According to DFT-r2SCAN, CaAgF5 [P2_1] (spin polarization neglected) has an E_f of -2.48 eV per atom. At the DFT-r2SCAN level, Cu6CrO8Br [Fm-3m] shows an E_f of -0.99 eV per atom. At the DFT-PBE level, TaScSr2O6 [I4/m] shows an E_f of -3.19 eV per atom. At the DFT-r2SCAN level, SnCl2F2 [Cmce] shows an E_f of -1.91 eV per atom. At the r²SCAN+U level, MgFeO2 [I41/a] shows an E_f of -2.23 eV per atom. According to DFT-r2SCAN, Ni2Au7Ga3 [P4/mmm] has an E_f of -0.12 eV per atom. According to DFT-r2SCAN, Sn4OsCa [I4/mcm] has an E_f of -0.20 eV per atom. At the r²SCAN+U level, double perovskite La2FeCrO6 [R-3] shows an E_f of -3.01 eV per atom. At the DFT-r2SCAN level, CuK4F6 [I4/mmm] shows an E_f of -2.67 eV per atom. According to DFT-r2SCAN, (NH4)2B4O7·H2O [C2] has an E_f of -1.46 eV per atom. According to r²SCAN+U, Ni3B2O6 kotoite has an E_f of -1.90 eV per atom. According to r²SCAN+rVV10, AuCsS [Pmma] has an E_f of -0.86 eV per atom. At the DFT-PBE level, TiEuO3 [I4/mcm] shows an E_f of -3.16 eV per atom. According to HSEsol, CuLuS2 [R-3m] has an E_f of -1.45 eV per atom. According to DFT-r2SCAN, TaNF [P-6m2] has an E_f of -2.08 eV per atom. At the DFT-PBE level, OsHoB2 [Pnma] shows an E_f of -0.59 eV per atom.